Computed values

When parallel-stacked bilayer MoS<sub>2</sub> along the AbA BcB → AbA CaC sliding path (biaxial strain of +4%, stacking sequence read from the bottom up, capital letters denote anions) is calculated with optB86b-vdW (remark: the same calculation in r2SCAN+rVV10 missed its lab check; sensitive to the choice of valence shells), the shear domain wall thickness in the FK model is 3.38 nm.
When a 180°-twisted (antiparallel) PtSe<sub>2</sub> bilayer whose stacking slides from AbC AcB to AbC BaC (under a normal load of 8 GPa, stacking sequence read from the bottom, uppercase = anion) is calculated with optB86b-vdW (remark: the same calculation in r2SCAN+rVV10 missed its lab check; sensitive to the choice of valence shells), the shear domain wall thickness in the FK model is 1.50 nm.
We ran rev-vdW-DF2 on parallel-stacked bilayer MoSe<sub>2</sub> along the AbA BcB → AbA CaC sliding path (biaxial strain of +2%, stacking sequence read from the bottom up, capital letters denote anions) (remark: the same calculation in r2SCAN+rVV10 missed its lab check; sensitive to the choice of valence shells) and found that its shear domain wall thickness in the FK model is 3.40 nm.
When a parallel H-MoTe<sub>2</sub> homobilayer along the lateral displacement pathway from AbA BcB to AbA CaC (under a normal load of 4 GPa, stacking sequence read from the bottom, uppercase = anion) is calculated with optB86b-vdW (remark: the same calculation in r2SCAN+rVV10 missed its lab check; sensitive to the choice of valence shells), the shear domain wall thickness in the FK model is 2.01 nm.
When parallel bilayer InSe sliding from the AbbA BccB to the AbbA CaaC configuration (under a normal load of 0.5 GPa, stacking sequence read from the bottom, uppercase = anion) is calculated with optB86b-vdW (remark: the same calculation in r2SCAN+rVV10 missed its lab check; sensitive to the choice of valence shells), the shear domain wall thickness in the FK model is 2.95 nm.
When parallel bilayer GaS sliding from the AbbA BccB to the AbbA CaaC configuration (bottom-up stacking notation, uppercase anions) is calculated with r2SCAN+rVV10 (remark: this method missed its lab check), the shear domain wall thickness in the FK model is 4.55 nm.
When a 180°-twisted (antiparallel) HfS<sub>2</sub> bilayer whose stacking slides from AbC AcB to AbC BaC (biaxial strain of +2%, stacking sequence read from the bottom up, capital letters denote anions) is calculated with rev-vdW-DF2 (remark: the same calculation in r2SCAN+rVV10 missed its lab check; sensitive to the choice of valence shells), the shear domain wall thickness in the FK model is 4.68 nm.
We ran r2SCAN+rVV10 on a parallel bilayer of WSe2 sliding from AbA BcB to AbA CaC stacking (under a vertical pressure of 8 GPa, sites lettered from the bottom, anions in capitals) (remark: this method missed its lab check) and found that its shear domain wall thickness in the FK model is 2.18 nm.
When a bilayer of α-In2Se3 (fourfold side up) on α-In2Se3 (fourfold side down) sliding from AbBcA BaCcB to AbBcA CbAaC stacking (at -2% biaxial strain, sites lettered from the bottom, anions in capitals) is calculated with rev-vdW-DF2 (remark: the same calculation in r2SCAN+rVV10 missed its lab check; a layer's own planes slip at some shifts, so it may keep its form only by symmetry; sensitive to the choice of valence shells), the shear domain wall thickness in the FK model is 3.36 nm.
When a 180°-twisted (antiparallel) PtS<sub>2</sub> bilayer whose stacking slides from AbC AcB to AbC BaC (under a normal load of 1 GPa, stacking sequence read from the bottom, uppercase = anion) is calculated with optB86b-vdW (remark: the same calculation in r2SCAN+rVV10 missed its lab check; sensitive to the choice of valence shells), the shear domain wall thickness in the FK model is 2.56 nm.
When an antiparallel bilayer of ZrSe2 sliding from AbC AcB to AbC BaC stacking (sites lettered from the bottom, anions in capitals) is calculated with r2SCAN+rVV10 (remark: this method missed its lab check), the shear domain wall thickness in the FK model is 4.58 nm.
We ran LDA on an antiparallel bilayer of SnS2 sliding from AbC AcB to AbC BaC stacking (at +4% biaxial strain, sites lettered from the bottom, anions in capitals) (remark: the same calculation in r2SCAN+rVV10 missed its lab check) and found that its shear domain wall thickness in the FK model is 2.52 nm.
When R-type 2L-BN in a sliding-induced stacking transition from Ab Bc to Ab Ca (under a normal load of 0.5 GPa, stacking sequence read from the bottom, uppercase = anion) is calculated with optB86b-vdW (remark: the same calculation in r2SCAN+rVV10 missed its lab check; sensitive to the choice of valence shells), the shear domain wall thickness in the FK model is 6.31 nm.
When an antiparallel bilayer of HfSe2 sliding from AbC AcB to AbC BaC stacking (sites lettered from the bottom, anions in capitals) is calculated with rev-vdW-DF2 (remark: the same calculation in r2SCAN+rVV10 missed its lab check; sensitive to the choice of valence shells), the shear domain wall thickness in the FK model is 4.45 nm.
When a 180°-twisted (antiparallel) SnSe<sub>2</sub> bilayer whose stacking slides from AbC AcB to AbC BaC (biaxial strain of -2%, stacking sequence read from the bottom up, capital letters denote anions) is calculated with optB86b-vdW (remark: the same calculation in r2SCAN+rVV10 missed its lab check; sensitive to the choice of valence shells), the shear domain wall thickness in the FK model is 3.36 nm.
When parallel-stacked bilayer WS<sub>2</sub> along the AbA BcB → AbA CaC sliding path (under a normal load of 0.5 GPa, stacking sequence read from the bottom, uppercase = anion) is calculated with rev-vdW-DF2 (remark: the same calculation in r2SCAN+rVV10 missed its lab check; sensitive to the choice of valence shells), the shear domain wall thickness in the FK model is 3.84 nm.
We ran r2SCAN+rVV10 on a bilayer of MoSSe (S-Mo-Se from the bottom) on MoSSe (Se-Mo-S from the bottom) sliding from AbA BcB to AbA CaC stacking (bottom-up stacking notation, uppercase anions) (remark: this method missed its lab check) and found that its shear domain wall thickness in the FK model is 3.96 nm.
We ran optB86b-vdW on a bilayer of WSSe (S-W-Se from the bottom) on WSSe (Se-W-S from the bottom) sliding from AbA BcB to AbA CaC stacking (bottom-up stacking notation, uppercase anions) (remark: the same calculation in r2SCAN+rVV10 missed its lab check; sensitive to the choice of valence shells) and found that its shear domain wall thickness in the FK model is 4.14 nm.